At the LDA level, La₂Fe₂Al₂C (lanthanum iron aluminum carbide) (C2/m) shows a DOS near EF (about ±0.2 eV) of 0.715 states/eV per atom.

According to v2-sregTM, NiAs-type ScTe (P63/mmc) (+2% uniaxial strain along [1-100], other dimensions held) (remark: doubtful) has a ⟨vF⟩ of 2.791 10⁵ m/s.

According to r2SCAN, CdP₂O₆ (P3̄1m) has a lowest zone-center optical phonon frequency (negative if imaginary) of 144.2 cm^-1, a direction-averaged optical dielectric constant of 3.334, a static refractive index n(0) averaged over directions of 1.826 and an optical birefringence (extraordinary minus ordinary) of -0.042.

At the PBEsol level, the Hf-Nb-Sn compound HfNbSn (Fmm2) (remark: doubtful: it relaxed to a cell whose proportions differ from the given one's by over 8%) shows a volume per atom of 19.8 Å³/atom.

At the M11-L level, Sc₂AlN₃ (scandium aluminum nitride) (Immm) shows a calculated band gap of 1.11 eV.

According to PET-MAD-S 1.6 (machine-learned potential), HfVCS (P-6m2) has a bulk modulus of 176 GPa.

At the HSE06 level, the Hf-Ir-Pd compound Hf₂IrPd (I4/mmm) shows a ΔEf of -0.91 eV atom⁻¹.

At the MACE-MPA-0 (machine-learned potential) level, NaAg3TiS4 (P-43m) shows a ΔEf of -0.70 eV atom⁻¹.

At the vdW-DF-cx level, PtAuIn2 (P-3m1) shows a DOS near EF (about ±0.2 eV) of 0.379 states/eV per atom and a ⟨vF⟩ of 9.760 10⁵ m/s.

At the LDA level, ordered Ga₀.₄Al₀.₆P (I4̄m2) (at 3 GPa) shows a lowest zone-center optical phonon frequency (negative if imaginary) of 85.09 cm^-1.

At the HSE06 level, double perovskite Sr₂AlNbO₆ shows a calculated band gap of 4.61 eV.

According to vdW-DF2, KSeS₇ (Cm) has a volume per atom of 29.6 Å³/atom.

At the MS-PBEl level, ordered Ba₀.₅Ca₀.₅ (Pm3̄m) shows a calculated band gap of 0.00 eV.

At the LDA level, SnGe3O8 (R-3) (remark: doubtful: the cell and its end members may not have kept one structure) shows a ΔH_mix relative to SnO₂ (Pa3̄) and GeO₂ (Pa3̄) of -8.196 meV per atom.

According to PBEsol, ordered CoPSe₀.₂₅S₀.₇₅ (R3) (-1.2% biaxial strain in the (10-10) plane) has a total energy per atom referenced to zero strain of 4.552 meV per atom and a mean in-plane stress σ∥ (positive = tensile) of -4.761 GPa.

At the LDA level, ordered Mg₀.₅Cd₀.₅GeP₂ (I4̄) (on the lattice of MgCdSi2P4) shows a calculated band gap of 1.20 eV.

At the r²SCAN+D3(BJ) level, 1T-HfS₂ (P3̄m1) (at 4.5 GPa) shows a unit-cell edge length a of 3.559 Å, a c of 5.522 Å, a D_calc of 6.651 g cm⁻³, a ⟨dNN⟩ of 2.510 Å, a shortest S nearest-neighbour distance of 2.510 Å and a first-shell S bond distance (max.) of 2.510 Å. Measurements on HfS2 (hexagonal, P-3m1) at ambient pressure find a = 3.64 Å and a density of 6.03 g/cm³ (theoretical density).

At the OFR2 level, A15 V₃Au (-1.2% biaxial strain in the (001) plane) (remark: doubtful: the average over energy may be far from the value at the Fermi level itself, and can even change the other way) shows a DOS near EF (about ±0.2 eV) of 1.678 states/eV per atom.

At the r2SCAN level, the Ta-W compound Ta₅W (P3̄m1) (remark: without LO-TO splitting) shows a top zone-centre optical mode of 179 cm^-1.

At the BEEF-vdW level, ZrTe₂ (zirconium telluride) (R3̄m) (-0.5% biaxial strain in the (0001) plane) (remark: without LO-TO splitting) shows a top zone-centre optical mode of 205 cm^-1.

According to r2SCAN, LiScS₂ (lithium scandium sulfide) (P3̄m1) has a volume per atom of 18.0 Å³/atom.

According to SevenNet-0+D3(BJ) (machine-learned potential), ZnGa2ZrN4 (I-4) has a G_VRH of 57.81 GPa, a Young's modulus (Voigt–Reuss–Hill average) of 154.7 GPa, an elastic constant C11 of 210.2 GPa, an elastic constant C12 of 138.8 GPa, an elastic constant C13 of 136.4 GPa and an elastic constant C33 of 190.0 GPa.

At the PBEsol level, MgAg2SnSe3Te (Cm) shows a G_VRH of 12.53 GPa, a Young's modulus (Voigt–Reuss–Hill average) of 34.62 GPa, a Poisson's ratio (Hill) of 0.381, a polycrystalline P-wave velocity of 3.495 km/s, a polycrystalline shear wave velocity of 1.532 km/s and a ΘD (elastic) of 169.4 K.

According to PBEsol, the Ir-Ni-Cu compound IrNiCu₂ (P4mm) has a DOS near EF (about ±0.2 eV) of 1.043 states/eV per atom, a ⟨vF⟩ of 2.794 10⁵ m/s, a G_VRH of 89.31 GPa, a Young's modulus (Voigt–Reuss–Hill average) of 236.2 GPa, an elastic constant C11 of 360.7 GPa and an elastic constant C12 of 151.1 GPa.